Within r²SCAN+rVV10, triclinic SbAsO4 (space group P-1, no. 2) is found to have a mass per unit volume of 5.01 g cm⁻³ and a cohesive energy per atom of 4.27 eV/atom.